Simulation summary

rev-vdW-DF2 predicts that SnCdSSe (P-6m2) (at 4 GPa) has a D(E) averaged from about 0.2 eV below to about 0.2 eV above E_F of 0.348 states/eV per atom.
PBE+D3(BJ) gives arsenolamprite (arsenic) (at 0.5 GPa) a D(E) averaged from about 0.2 eV below to about 0.2 eV above E_F of 0.095 states/eV per atom.
DFT-PBEsol gives rock salt mercury sulfide (Fm-3m, #225) a D(E) averaged from about 0.2 eV below to about 0.2 eV above E_F of 0.484 states/eV per atom and a ⟨v_F⟩ of 5.360 10⁵ m/s.
DFT-r2SCAN gives SnSi4C (P3m1) (+1.6% biaxial strain in the (0001) plane) a D(E) averaged from about 0.2 eV below to about 0.2 eV above E_F of 0.141 states/eV per atom, an energy difference ΔE with respect to the unstrained lattice of 4.541 meV/atom and a mean biaxial stress (tension positive) of 2.547 GPa.
RPBE gives WTiO4 (Cmmm, #65) (at 8 GPa) a D(E) averaged from about 0.2 eV below to about 0.2 eV above E_F of 0.614 states/eV per atom.
DFT-PBE predicts that LaGdH6 (R-3m, #166) (remark: doubtful) has a D(E) averaged from about 0.2 eV below to about 0.2 eV above E_F of 0.135 states/eV per atom and a DOS spin polarization near E_F of -86.59 %.
PW91 gives TiCoCu2 (Pmmm, #47) (remark: doubtful: the average over energy may be far from the value at the Fermi level itself, and can even change the other way) a D(E) averaged from about 0.2 eV below to about 0.2 eV above E_F of 0.625 states/eV per atom.
DFT-PBE predicts that CuIn (R-3m, #166) has a D(E) averaged from about 0.2 eV below to about 0.2 eV above E_F of 0.367 states/eV per atom and a ⟨v_F⟩ of 11.86 10⁵ m/s.
DFT (LDA) predicts that γ-Nb4N3 ((001)-plane biaxial strain: -1.6%) has a D(E) averaged from about 0.2 eV below to about 0.2 eV above E_F of 0.374 states/eV per atom, an energy difference ΔE with respect to the unstrained lattice of 15.44 meV/atom and a mean biaxial stress (tension positive) of -13.58 GPa.
AM05 predicts that Mg3Pd3As4 (P-43m, #215) (using the Mg3Cu3As4 cell parameters) has a D(E) averaged from about 0.2 eV below to about 0.2 eV above E_F of 0.494 states/eV per atom.
DFT-r2SCAN gives WMo (Cmmm) (+1% biaxial strain in the (010) plane) a D(E) averaged from about 0.2 eV below to about 0.2 eV above E_F of 0.485 states/eV per atom, a ⟨v_F⟩ of 8.074 10⁵ m/s, an energy difference ΔE with respect to the unstrained lattice of 4.591 meV/atom and a mean biaxial stress (tension positive) of 4.663 GPa.
DFT-r2SCAN gives LiZnH2 (P4/mmm, #123) a D(E) averaged from about 0.2 eV below to about 0.2 eV above E_F of 0.148 states/eV per atom.